r2SCAN + Boltzmann transport with a constant mean free path gives rock-salt LaTe (relaxed using the r2SCAN functional) (remark: this method missed its lab check; without dispersion, so weakly bound layers or chains may lie too far apart) a low-field ordinary Hall constant at 295 K (positive if hole-like) of -3.29 ×10⁻¹⁰ m³/C.